Calculated properties

Sn4InCuAu2 (space group Pmn21, No. 31), 0.5 GPa; SCAN; N(E) within ~0.4 eV of EF: 0.377 states/eV per atom
AgInO (space group Cmme, No. 67); r²SCAN (remark: doubtful: the average over energy may be far from the value at the Fermi level itself, and can even change the other way); N(E) within ~0.4 eV of EF: 0.117 states/eV per atom